Simulation summary

| Formula | Space group | Case | Functional | Result |
|---|---|---|---|---|
| molybdenum (Mo) | Im-3m, cubic | ordered alloy with Pd on 1 of 16 Mo sites, charge-neutral Mo15Pd cell with Pm-3m symmetry | RPBE | average lattice parameter a referred to the host unit cell 3.176 Å |
| germanium (Ge) | Fd-3m, cubic | ordered alloy with Se on 1 of 16 Ge sites, charge-neutral Ge15Se cell with F-43m symmetry | r2SCAN | average lattice parameter a referred to the host unit cell 5.741 Å |
| indium phosphide (InP) | F-43m, cubic | ordered alloy with Sn on 1 of 8 In sites, charge-neutral In7SnP8 cell with F-43m symmetry | r2SCAN | average lattice parameter a referred to the host unit cell 5.942 Å |
| Ru | P63/mmc | ordered alloy with Ag on 1 of 16 Ru sites, neutral Ru15Ag cell of symmetry P-6m2 | PBEsol | average lattice parameter a referred to the host unit cell 2.700 Å; average lattice parameter c referred to the host unit cell 4.275 Å |